Simulation summary

the gas-phase reaction Te(NEtMe)2 → Te(NEtMe) + NEtMe was studied in a collision-limit estimate on ωB97M(2)//PBE0-D3(BJ) (remark: not checked against measurements), where its log10 of the upper limit to the high-pressure-limit rate constant (s⁻¹) at 200 °C equals 1.0, its log10 of the upper limit to the high-pressure-limit rate constant (s⁻¹) at 300 °C equals 4.4 and its log10 of the upper limit to the high-pressure-limit rate constant (s⁻¹) at 400 °C equals 6.8. the gas-phase reaction WCl5(NCO) → WCl5 + NCO was studied in a collision-limit estimate on ωB97M(2)//PBE0-D3(BJ) (remark: not checked against measurements; spin-orbit coupling is treated only roughly), where its log10 of the upper limit to the high-pressure-limit rate constant (s⁻¹) at 200 °C equals -8.7, its log10 of the upper limit to the high-pressure-limit rate constant (s⁻¹) at 300 °C equals -3.9 and its log10 of the upper limit to the high-pressure-limit rate constant (s⁻¹) at 400 °C equals -0.5. the gas-phase reaction [InMeCl2]2 → 2 InMeCl2 was studied in a collision-limit estimate on r2SCAN-D4//PBE0-D3(BJ) (remark: not checked against measurements), where its log10 of the upper limit to the high-pressure-limit rate constant (s⁻¹) at 200 °C equals 3.6, its log10 of the upper limit to the high-pressure-limit rate constant (s⁻¹) at 300 °C equals 6.2 and its log10 of the upper limit to the high-pressure-limit rate constant (s⁻¹) at 400 °C equals 8.0. Within a collision-limit estimate on CCSD(T)//PBE0-D3(BJ), the gas-phase reaction SbH2(NMe2) → SbH2 + NMe2 (remark: not checked against measurements) is found to have a log10 of the upper limit to the high-pressure-limit rate constant (s⁻¹) at 200 °C of -4.3, a log10 of the upper limit to the high-pressure-limit rate constant (s⁻¹) at 300 °C of -0.4 and a log10 of the upper limit to the high-pressure-limit rate constant (s⁻¹) at 400 °C of 2.3. Within a collision-limit estimate on ωB97M-V//PBE0-D3(BJ), the gas-phase reaction SiCl2(NH2)2 → SiCl2(NH2) + NH2 (remark: not checked against measurements) is found to have a log10 of the upper limit to the high-pressure-limit rate constant (s⁻¹) at 200 °C of -33.1, a log10 of the upper limit to the high-pressure-limit rate constant (s⁻¹) at 300 °C of -24.1 and a log10 of the upper limit to the high-pressure-limit rate constant (s⁻¹) at 400 °C of -17.7. Within a collision-limit estimate on ωB97M(2)//PBE0-D3(BJ), the gas-phase reaction BCl2(SH) → BCl2 + SH (remark: not checked against measurements) is found to have a log10 of the upper limit to the high-pressure-limit rate constant (s⁻¹) at 200 °C of -30.8, a log10 of the upper limit to the high-pressure-limit rate constant (s⁻¹) at 300 °C of -22.4 and a log10 of the upper limit to the high-pressure-limit rate constant (s⁻¹) at 400 °C of -16.4. Within a collision-limit estimate on CCSD(T)//PBE0-D3(BJ), the gas-phase reaction AlEt3(PH3) → AlEt3 + PH3 (remark: not checked against measurements; at the collision or kT/h limit) is found to have a log10 of the upper limit to the high-pressure-limit rate constant (s⁻¹) at 300 °C of 13.1 and a log10 of the upper limit to the high-pressure-limit rate constant (s⁻¹) at 400 °C of 13.1. the gas-phase reaction Mo(SiH3)F5 → MoF5 + SiH3 was studied in a collision-limit estimate on PBE0-D3(BJ) (remark: not checked against measurements), where its log10 of the upper limit to the high-pressure-limit rate constant (s⁻¹) at 200 °C equals 8.8, its log10 of the upper limit to the high-pressure-limit rate constant (s⁻¹) at 300 °C equals 10.5 and its log10 of the upper limit to the high-pressure-limit rate constant (s⁻¹) at 400 °C equals 11.7. the gas-phase reaction BCl2(dmp) → BCl2 + dmp (dmp: 3-dimethylaminopropyl) was studied in a collision-limit estimate on PBE0-D3(BJ) (remark: not checked against measurements), where its log10 of the upper limit to the high-pressure-limit rate constant (s⁻¹) at 200 °C equals -34.8, its log10 of the upper limit to the high-pressure-limit rate constant (s⁻¹) at 300 °C equals -25.0 and its log10 of the upper limit to the high-pressure-limit rate constant (s⁻¹) at 400 °C equals -18.0. Within a collision-limit estimate on CCSD(T)//PBE0-D3(BJ), the gas-phase reaction TiCl(OiPr)3 → TiCl(OiPr)2 + OiPr (remark: not checked against measurements) is found to have a log10 of the upper limit to the high-pressure-limit rate constant (s⁻¹) at 200 °C of -26.1, a log10 of the upper limit to the high-pressure-limit rate constant (s⁻¹) at 300 °C of -18.0 and a log10 of the upper limit to the high-pressure-limit rate constant (s⁻¹) at 400 °C of -12.3. Within a collision-limit estimate on ωB97M-V//PBE0-D3(BJ), the gas-phase reaction IrF → Ir + F (remark: not checked against measurements; unsure, as CCSD(T) disagrees; spin-orbit coupling is treated only roughly) is found to have a log10 of the upper limit to the high-pressure-limit rate constant (s⁻¹) at 200 °C of -26.2, a log10 of the upper limit to the high-pressure-limit rate constant (s⁻¹) at 300 °C of -18.9 and a log10 of the upper limit to the high-pressure-limit rate constant (s⁻¹) at 400 °C of -13.8. Within a collision-limit estimate on r2SCAN-D4//PBE0-D3(BJ), the gas-phase reaction SiH2(py) → SiH2 + pyridine (py: pyridine) (remark: not checked against measurements) is found to have a log10 of the upper limit to the high-pressure-limit rate constant (s⁻¹) at 200 °C of 0.6, a log10 of the upper limit to the high-pressure-limit rate constant (s⁻¹) at 300 °C of 3.6 and a log10 of the upper limit to the high-pressure-limit rate constant (s⁻¹) at 400 °C of 5.6. Within a collision-limit estimate on r2SCAN-D4//PBE0-D3(BJ), the gas-phase reaction [Sn(OH)2]2 → 2 Sn(OH)2 (remark: not checked against measurements) is found to have a log10 of the upper limit to the high-pressure-limit rate constant (s⁻¹) at 200 °C of 1.3, a log10 of the upper limit to the high-pressure-limit rate constant (s⁻¹) at 300 °C of 4.3 and a log10 of the upper limit to the high-pressure-limit rate constant (s⁻¹) at 400 °C of 6.4. Within a collision-limit estimate on CCSD(T)//PBE0-D3(BJ), the gas-phase reaction Ga(thd) → Ga + thd (thd: 2,2,6,6-tetramethyl-3,5-heptanedionato) (remark: not checked against measurements) is found to have a log10 of the upper limit to the high-pressure-limit rate constant (s⁻¹) at 200 °C of -29.0, a log10 of the upper limit to the high-pressure-limit rate constant (s⁻¹) at 300 °C of -20.8 and a log10 of the upper limit to the high-pressure-limit rate constant (s⁻¹) at 400 °C of -15.0. the gas-phase reaction Mg(SMe)2 → Mg(SMe) + SMe was studied in a collision-limit estimate on r2SCAN-D4//PBE0-D3(BJ) (remark: not checked against measurements), where its log10 of the upper limit to the high-pressure-limit rate constant (s⁻¹) at 200 °C equals -14.4, its log10 of the upper limit to the high-pressure-limit rate constant (s⁻¹) at 300 °C equals -8.6 and its log10 of the upper limit to the high-pressure-limit rate constant (s⁻¹) at 400 °C equals -4.6. Within a collision-limit estimate on ωB97M-V//PBE0-D3(BJ), the gas-phase reaction Si(OMe)3(OCH2CF3) → Si(OMe)3 + OCH2CF3 (remark: not checked against measurements) is found to have a log10 of the upper limit to the high-pressure-limit rate constant (s⁻¹) at 200 °C of -38.4, a log10 of the upper limit to the high-pressure-limit rate constant (s⁻¹) at 300 °C of -28.1 and a log10 of the upper limit to the high-pressure-limit rate constant (s⁻¹) at 400 °C of -20.9.